1. amorphous SiO2 with 4.1 OH/nm², reaction O-H* + MoO2Cl2 → O-MoO2Cl* + HCl at a full inhibitor layer of trimethoxy(propyl)silane (bound by Si(nPr)(OMe)3 + H* → SiC5H13O2* + CH4O; 2.8 per nm²), less one molecule per cell,, 1.45 nm² supercell, gas pressure 10 Pa: transition-state theory on r²SCAN+rVV10 (remark: not checked against measurements; one patch of a glass that a learned potential made; the slab has a lower form; with estimated vibrations) log10 of the site-normalized net reaction rate in s⁻¹ at 250 °C, with competing channels neglected -0.4, log10 of the site-normalized net reaction rate in s⁻¹ at 400 °C, with competing channels neglected -0.4, log10 of the site-normalized net reaction rate in s⁻¹ at 550 °C, with competing channels neglected -0.4